{"compound": "orthorhombic BaPdO₂", "space_group": "No. 63", "method": "r2SCAN+rVV10", "net moment [μB per atom]": 0.00}
{"compound": "trigonal SnB₂O₃F₂", "space_group": "No. 157", "method": "r2SCAN+rVV10", "net moment [μB per atom]": 0.00}
{"compound": "wakefieldite (YVO₄)", "method": "r2SCAN+rVV10", "net moment [μB per atom]": 0.00}
{"compound": "rhombohedral Li₂SnTeO₆", "space_group": "No. 146", "method": "r²SCAN", "net moment [μB per atom]": 0.00}
{"compound": "monoclinic ordered Li₂GeI₃.₅Br₀.₅", "space_group": "No. 6", "method": "r²SCAN", "net moment [μB per atom]": 0.00}
{"compound": "triclinic CuIn₂Se₃I", "space_group": "No. 1", "method": "r2SCAN+rVV10", "net moment [μB per atom]": 0.00}
{"compound": "hexagonal YPdSn", "space_group": "No. 187", "method": "r²SCAN", "net moment [μB per atom]": 0.00}
{"compound": "hexagonal Laves phase ReBe₂", "method": "r²SCAN", "net moment [μB per atom]": 0.00}
{"compound": "rhombohedral BiOF", "space_group": "No. 166", "method": "r²SCAN", "net moment [μB per atom]": 0.00}
{"compound": "Rb3TaS4", "space_group": "Pnma", "method": "r2SCAN+rVV10", "net moment [μB per atom]": 0.00}
{"compound": "hexagonal Na₆ZnS₄", "space_group": "No. 186", "method": "r2SCAN+rVV10", "net moment [μB per atom]": 0.00}
{"compound": "trigonal Li₂YBi₂", "space_group": "No. 164", "method": "r2SCAN+rVV10", "net moment [μB per atom]": 0.00}
{"compound": "tetragonal Ca₃Cu₂N₃", "space_group": "No. 139", "method": "r²SCAN", "remark": "the magnetic order is undecided", "net moment [μB per atom]": 0.06}
{"compound": "orthorhombic KNaAu", "space_group": "No. 62", "method": "r²SCAN", "net moment [μB per atom]": 0.00}
{"compound": "tetragonal Li₂NiSi₂", "space_group": "No. 141", "method": "r²SCAN", "net moment [μB per atom]": 0.00}
{"compound": "rhombohedral ordered Sr₀.₅Ca₀.₅S", "space_group": "No. 166", "method": "HSE", "net moment [μB per atom]": 0.00}
{"compound": "NdBr3", "space_group": "R-3", "method": "r2SCAN+rVV10", "remark": "4f moments left out", "net moment [μB per atom]": 0.00}
{"compound": "hexagonal AuZrN₂", "space_group": "No. 194", "method": "GGA-PBE", "net moment [μB per atom]": 0.00}
{"compound": "monoclinic Li₄Ti₁₁B₆O₁₂", "space_group": "No. 12", "method": "r²SCAN", "net moment [μB per atom]": 0.00}
{"compound": "monoclinic Y₂C₂H₃", "space_group": "No. 12", "method": "r²SCAN", "net moment [μB per atom]": 0.00}
{"compound": "cubic Y₄CdTe₃", "space_group": "No. 221", "method": "r2SCAN+rVV10", "net moment [μB per atom]": 0.00}
{"compound": "NaCl-type BaTe", "method": "HSE", "net moment [μB per atom]": 0.00}
{"compound": "tetragonal Cs₂ZnSiO₄", "space_group": "No. 82", "method": "r²SCAN", "net moment [μB per atom]": 0.00}
{"compound": "tetragonal RhAuAl₄", "space_group": "No. 141", "method": "r²SCAN", "net moment [μB per atom]": 0.00}
{"compound": "LaMgNi3Cu", "space_group": "R3m", "method": "r²SCAN", "net moment [μB per atom]": 0.00}
{"compound": "SrPb2Bi2", "space_group": "P-3m1", "method": "r²SCAN", "net moment [μB per atom]": 0.00}
{"compound": "tetragonal ordered Mg₀.₅Zn₀.₅Rh₂Bi", "space_group": "No. 123", "method": "r²SCAN", "net moment [μB per atom]": 0.00}
{"compound": "rhombohedral Y₂Zn₁₇", "space_group": "No. 166", "method": "r²SCAN", "net moment [μB per atom]": 0.00}
{"compound": "inverse perovskite Ti₃InN", "method": "GGA-PBEsol", "net moment [μB per atom]": 0.00}
{"compound": "monoclinic Li₂BaZnAs₂", "space_group": "No. 14", "method": "r2SCAN+rVV10", "net moment [μB per atom]": 0.00}
{"compound": "HfNi4As2", "space_group": "P42/mnm", "method": "r2SCAN+rVV10", "net moment [μB per atom]": 0.00}
{"compound": "tetragonal Y₂PdH₂", "space_group": "No. 139", "method": "r²SCAN", "net moment [μB per atom]": 0.00}